Computed values

Ca₂Ta₂O₇(100) grown on Cu₂ZnSnS₄(001) was studied in r²SCAN+rVV10, where its work of separation equals 1.91 J/m^2, its shortest nearest-neighbour distance across the interface equals 1.92 Å and its potential step due to the interface dipole equals 0.01 eV.
CuInO₂(011̄2) grown on CaNb₂O₄(010) was studied in r²SCAN+rVV10, where its work of separation equals 1.20 J/m^2, its shortest nearest-neighbour distance across the interface equals 2.25 Å and its potential step due to the interface dipole equals 1.75 eV.
K₂Se₃(010) grown on Cu₃TaS₄(100) was studied in r²SCAN+rVV10, where its shortest nearest-neighbour distance across the interface equals 2.27 Å.
Within r²SCAN with HSE06's opening, amorphous SiO2/largely crystalline HfO2 with an oxide layer of 50% Cs and 50% Tl (remark: a learned potential made the glass) is found to have a computed E_g(slab) of 3.529 eV.
Within r2SCAN, RhTc on a-HfO₂ (remark: a learned potential made the glass) is found to have a work function Φ of the detached electrode of 4.475 eV and an unrelaxed work of adhesion of 2.086 J/m^2.
Within r2SCAN, a Mg/GaN(0001) Schottky contact is found to have an interface energy E_int of -0.89 J/m^2.
a HfPd₃/AlGaN₂(0001̄) Schottky contact was studied in r2SCAN, where its interface energy E_int equals 1.85 J/m^2.
CuGaSe₂(110) with a PbTi₃O₇(100) overlayer was studied in r²SCAN+rVV10 with HSE06 band edges, where its VBM of PbTi₃O₇ relative to CuGaSe₂ equals -1.27 eV and its CBM of PbTi₃O₇ relative to CuGaSe₂ equals 0.65 eV.